Zr4CN3 (space group I4/mmm) was studied in r2SCAN, where its computed bandgap equals 0.0 eV.
La2Pd2Sn (space group Immm) was studied in HSE06, where its computed bandgap equals 0.0 eV.
When unstrained PbO (phase not stated) is measured, the band gap is 2.0 eV (indirect). orthorhombic PbO (space group Imm2, no. 44) (+1.6% (001) biaxial strain, out-of-plane dimension fixed) was studied in B1WC, where its computed bandgap equals 2.1 eV.
In experiments on MgSiO3 (enstatite, Pbca), the band gap is 8.8 eV (300 K, normal-incidence specular reflectance). Within HSE06, akimotoite (MgSiO3) (space group R-3) is found to have a computed bandgap of 8.0 eV.